Q: What does SCAN give for a neutral Ta vacancy in WTaO4 (space group P-421m) (24-atom cell)?
A: The density of states N(E) averaged over approximately E$_{F}$ ± 0.4 eV is 0.336 states/eV per atom.

Task: estimate the RPBE result for SnGe$_{5}$ (space group P3m1).
Answer: density of states N(E) averaged over approximately E$_{F}$ ± 0.4 eV 0.067 states/eV per atom

Task: estimate the DFT (PBEsol) result for Ta3Mo (space group Fm-3m).
Answer: density of states N(E) averaged over approximately E$_{F}$ ± 0.4 eV 1.020 states/eV per atom, orientationally averaged unscreened plasma frequency 8.491 eV, ρ$_{0λ}$ averaged over transport directions 4.891 10⁻¹⁶ Ω m² and mixing enthalpy (reference states: Mo and Ta, both in space group Im$\bar{3}$m) -68.61 meV/atom

Task: estimate the AM05 result for a neutral Si vacancy (next to 3 C) in CSi3 (space group P3m1) (36-atom cell).
Answer: density of states N(E) averaged over approximately E$_{F}$ ± 0.4 eV 0.147 states/eV per atom

Q: What does DFT (PBE) give for neutral $\mathrm{Y_{Sn}}$ in AuCu3-type YSn$_{3}$ (simulation box of 32 atoms)?
A: The density of states N(E) averaged over approximately E$_{F}$ ± 0.4 eV is 0.550 states/eV per atom.

Q: What does DFT (PBEsol) give for Ti$_{2}$TaNi$_{6}$Pt$_{3}$ (space group Pmm2)?
A: The density of states N(E) averaged over approximately E$_{F}$ ± 0.4 eV is 0.574 states/eV per atom.

Q: What does r2SCAN meta-GGA give for PbSiGe$_{2}$ (space group I$\bar{4}$2d)?
A: The density of states N(E) averaged over approximately E$_{F}$ ± 0.4 eV is 0.051 states/eV per atom.

Q: What does DFT (PBEsol) give for HfZrTiCN$_{2}$ (space group Amm2) (remark: doubtful: the k-mesh, or the interpolation on it, may be too coarse)?
A: The density of states N(E) averaged over approximately E$_{F}$ ± 0.4 eV is 0.298 states/eV per atom.

Task: estimate the DFT (PBEsol) result for ZrTiInC (space group P$\bar{6}$m2).
Answer: density of states N(E) averaged over approximately E$_{F}$ ± 0.4 eV 0.366 states/eV per atom

Task: estimate the DFT (PBE) result for $\mathrm{Ge_{As}}$ in V$_{6}$SiAs (space group Pm$\bar{3}$) (on 1 of 4 sublattice sites) (remark: doubtful).
Answer: density of states N(E) averaged over approximately E$_{F}$ ± 0.4 eV 0.988 states/eV per atom

Q: What does PBE+D3(BJ) give for B substituting for C in SiC (space group I4/mmm) (under +2% of biaxial strain in the (001) plane, 1 in 16)?
A: The density of states N(E) averaged over approximately E$_{F}$ ± 0.4 eV is 0.163 states/eV per atom.

Task: estimate the r2SCAN+D3(BJ)-ATM result for lacunar spinel Mo$_{4}$GaS$_{8}$ (space group F$\bar{4}$3m) (remark: doubtful).
Answer: density of states N(E) averaged over approximately E$_{F}$ ± 0.4 eV 0.341 states/eV per atom and spin polarisation near the Fermi level -41.51 %